## RbNpF6 (R-3)
r2SCAN shifted to the HSE06 gap results
direct absorption edge (α = 1 μm⁻¹): 6.36 eV
calculated onset energy in excess of the band gap Eg: 2.84 eV
direct absorption edge (α = 10 μm⁻¹): 6.67 eV
optical absorption coefficient for vertical transitions at a wavelength of 589 nm: 0.00 per μm
ideal PCE at 0.5 μm absorber thickness (direct transitions only): 0.1 %